1. MgZnSi2O6 (Cm): DFT (PBEsol) mean bond length at the Mg site for 6-fold coordination 2.085 Å, mean bond length at the Zn site for 6-fold coordination 2.106 Å
2. Mg3ZnSn2O8 (Pm): DFT (PBE) mean bond length at the Mg site for 6-fold coordination 2.170 Å, mean bond length at the Zn site for 6-fold coordination 2.215 Å
3. magnesium zinc tin oxide MgZn₃Sn₂O₈ (Pm): DFT (PBE) mean bond length at the Mg site for 6-fold coordination 2.248 Å, mean bond length at the Zn site for 6-fold coordination 2.328 Å
4. kieserite-type MgH₂SeO₅: DFT (PBE) mean bond length at the Mg site for 6-fold coordination 2.118 Å
5. HT-clinoenstatite MgSiO₃: DFT (PBEsol) mean bond length at the Mg site for 6-fold coordination 2.108 Å
6. calcium magnesium titanium oxide CaMgTi₄O₈ (Amm2): DFT (PBE) mean bond length at the Mg site for 6-fold coordination 2.208 Å
7. Mg₂CdC₃N₆ (C2/m): DFT (PBEsol) mean bond length at the Mg site for 6-fold coordination 2.202 Å, mean bond length at the Cd site for 6-fold coordination 2.353 Å
8. magnesium cadmium zinc oxide Mg₂CdZn₃O₆ (Pm): DFT (PBE) mean bond length at the Mg site for 6-fold coordination 2.144 Å, mean bond length at the Cd site for 6-fold coordination 2.313 Å